Computed values

tetragonal WPt5Cu4 (No. 123)
functional: PET-OMat-S (machine-learned potential)
V/N: 14.2 Å3/atom

Ag3In4Sn (P3m1), Sb substituting for Sn, 1 in 4
functional: mBEEF
remark: doubtful: the cells may differ in a second way, such as a distortion that only some of them made, so their differences needn't come from the stated change
density of states N(E) averaged over approximately EF ± 0.4 eV: 0.366 states/eV per atom

triclinic MgSnSb (No. 1), neutral Mg-site vacancy (site 1 of 2), 24-atom cell, from the pure elements
functional: HSE
remark: doubtful: it includes the strain energy of another functional's geometry
formation energy: 2.27 eV

tetragonal SrZnSb2 (No. 139), neutral Zn on the Sb site (8-fold site), 40-atom cell, from the pure elements
functional: HSE
remark: doubtful: it includes the strain energy of another functional's geometry
formation energy: 0.59 eV

(001) rhombohedral NiGaO3 surface (No. 148), 8.8 Å film
functional: HSE
maximum spin magnetic moment on a single atom: 1.712 Bohr magnetons

(001) orthorhombic indium diiodide surface (No. 52), 16.6 Å film
functional: r²SCAN
electron affinity χ: 4.11 eV

orthorhombic HfCoSi (No. 62), neutral Si on the Hf site, 24-atom cell, from the pure elements
functional: GGA-PBEsol
formation energy: 2.96 eV

(110) triclinic Cs2ThH2S4 surface (No. 2), 9.8 Å film
functional: HSE
film thickness measured between the outermost atomic centers: 9.759 Å
separation of the closest pair of atoms: 1.345 Å

PtS2 (Fd-3m), (001) surface, 10.0 Å film
functional: HSE
remark: doubtful: it includes the strain energy of another functional's geometry
γ_surf: 0.91 J m⁻²

triclinic In4Ag3AuAs8 (No. 2)
functional: PET-MAD-S 1.6 (machine-learned potential)
remark: doubtful: it relaxed to a cell whose proportions differ from the given one's by over 8%
V/N: 22.9 Å3/atom

CdTe (Pnma), (001) surface, 7.7 Å film
functional: LDA
remark: doubtful: the cells may differ in a second way, such as a distortion that only some of them made, so their differences needn't come from the stated change
electron affinity χ: 4.28 eV
observed: CdTe (zinc blende, F-43m): electron affinity = 4.28 eV (300 K)

MoSi2-type Ti2Pd, Mn dopant on a Pd site, 1 in 9
functional: HSE
density of states N(E) averaged over approximately EF ± 0.4 eV: 0.503 states/eV per atom

(110) monoclinic NiAuSn3 surface (No. 14), 9.2 Å film
functional: LDA
calculated bandgap: 0.00 eV

(100) tetragonal Rb2NiCl5 surface (No. 107), 7.0 Å film
functional: HISS
electron affinity χ: 5.88 eV

(10-10) hexagonal GdNiAl surface (No. 189), 17.7 Å film
functional: HISS
magnetic moment per atom: 2.50 Bohr magnetons per atom

Al2SiS (I-42d)
functional: MS-PBEl
reciprocal of the direction-averaged inverse hole effective mass: 0.639 m₀

(010) rhombohedral HNiOCl surface (No. 160), 4.9 Å film
functional: GGA-PBEsol
remark: doubtful: the result may have an error that comes from the set-up or the analysis
maximum spin magnetic moment on a single atom: 1.551 Bohr magnetons

tetragonal WRu2Zn (No. 123)
functional: MACE-MPA-0 (machine-learned potential)
arithmetic mean of the Voigt and Reuss shear moduli: 94.76 GPa
Young's modulus (Voigt–Reuss–Hill average): 251.0 GPa
elastic stiffness c11: 325.4 GPa
elastic stiffness c12: 220.0 GPa
elastic stiffness c13: 190.8 GPa
elastic stiffness c33: 297.2 GPa

orthorhombic Pt6Cu5As (No. 71), neutral Pt-site vacancy (next to 1 As, 7 Cu and 4 Pt), 36-atom cell, from the pure elements
functional: r²SCAN
formation energy: 1.36 eV

RhNiCuGa, (110) film, about 8 Å thick
functional: GGA-PBEsol
cell parameter a: 4.097 Å
length of lattice vector b: 5.794 Å
nearest-neighbor distance averaged over all atoms: 2.478 Å
vertical distance between the top and bottom atoms: 6.412 Å

tetragonal Ti6MoCu (No. 139)
functional: EAM (force field)
remark: doubtful: it relaxed to a cell whose proportions differ from the given one's by over 8%; without LO-TO splitting
maximum zone-center phonon frequency (no LO-TO splitting): 280 cm^-1

(100) tetragonal neptunium surface (No. 129), 9.1 Å film
functional: GGA-PBEsol
work function φ: 3.64 eV

Zn6S5Se (Pm)
functional: r²SCAN+SOC
calculated maximum gap around the Fermi energy: 2.362 eV
calculated energy gap between occupied and unoccupied states: 2.362 eV

trigonal LaTiNi2Ge2 (No. 164)
functional: SevenNet-l3i5 (machine-learned potential)
V/N: 17.4 Å3/atom

Mo3VS6Se2 (Cm), neutral V-on-Mo antisite (next to 6 S), 24-atom cell
functional: HSE06+D3(BJ)
density of states N(E) averaged over approximately EF ± 0.4 eV: 0.122 states/eV per atom
spin polarisation in the vicinity of the Fermi level: -49.34 %
total magnetic moment per cell: 2.939 Bohr magnetons
maximum spin magnetic moment on a single atom: 1.075 Bohr magnetons

tetragonal In5Ga2Sb7 (No. 119), S dopant on a Sb site (site 3 of 4), 1 in 14
functional: LDA
substitution energy E_sub: -0.33 eV

rhombohedral Ba2PtSi (No. 160)
functional: GGA-PBEsol
density of states N(E) averaged over approximately EF ± 0.4 eV: 0.762 states/eV per atom

Pb3Sn2Se5, (010)-oriented slab, about 9 Å thick ({100} on the underlying cubic axes), with Ge for the outermost Sn
functional: HSE
electron affinity χ: 3.76 eV

Ti3ZnAl (Cmcm), (010) surface, 10.3 Å film
functional: GGA-PBEsol
density of states N(E) averaged over approximately EF ± 0.2 eV: 1.526 states/eV per atom

hexagonal CoAl3 (No. 194)
functional: BEEF-vdW
formation energy: -0.38 eV atom⁻¹
observed: CoAl3 (phase not stated): formation enthalpy = -36.4 kcal/mol (298 K)

Sc4Pd2AuGa (R-3m)
functional: HSE
remark: doubtful: it includes the strain energy of another functional's geometry
formation energy: -0.91 eV atom⁻¹

Cd6Se5Te (Pm), Zn substituting for Cd (site 5 of 6), 1 in 12
functional: HSE
remark: doubtful: it includes the strain energy of another functional's geometry
substitution energy E_sub: -0.08 eV